## brownmillerite Ca2MnAlO5
r2SCAN results
theoretical whole band gap of the insulating spin: 3.12 eV